Formula & Symmetry & System & Method & Remark & Result \\
\hline
wurtzite gallium(III) nitride & - & Ca_Ga–Fe_Ga complex, charge -1, spin 5/2, about Cs symmetry, nucleus: Ga with 4 N at 1.94 to 1.96 Å, 3.19 Å from the atom with the most spin, mean of 2 alike & r2SCAN on HSE06 geometries & - & ⁶⁹Ga quadrupolar coupling constant CQ -2.58 MHz; ∫(ρ↑ − ρ↓) dV over the atom's Voronoi cell 0.010 electrons \\
β-gallium(III) oxide & - & Cl_O–Fe_Ga complex, charge +1, spin 5/2, on the O site with 3 Ga at a mean 1.91 Å and the Ga site with 6 O at a mean 2.00 Å, about C1 symmetry, nucleus: Ga with 4 O at 1.83 to 1.86 Å, 3.38 Å from the atom with the most spin & r2SCAN on HSE06 geometries & - & ⁶⁹Ga quadrupolar coupling constant CQ -14.7 MHz; ∫(ρ↑ − ρ↓) dV over the atom's Voronoi cell 0.008 electrons \\
IGZO & P2/m & Mn_Ga, Ga and Zn ordered in rows, charge -1, spin 5/2, about Cs symmetry, nucleus: Ga with 5 O at 1.84 to 2.22 Å, 3.33 Å from the atom with the most spin, mean of 2 alike & DD-PBE0 on HSE06 geometries & the sign means little, as η is near 1 & ⁶⁹Ga quadrupolar coupling constant CQ 17.5 MHz \\